According to r2SCAN+rVV10, the band of the antisymmetric N-H stretch of weakly hydrogen-bonded NH2 bonded to Hf and Si (one mode per cell) at the reacting site after the step N-H* + HfCl4 → N-HfCl3* + HCl on (101) facet of SiO2 (α-cristobalite) terminated by NH2 at an areal density of 4.9 nm⁻² (1.6 nm² supercell) (remark: such values missed their lab check in r2SCAN+rVV10; one of several forms of this termination; the product may have lower forms; rough for a hydrogen-bonded group) has a band position with Morse anharmonic correction of 3322 1/cm.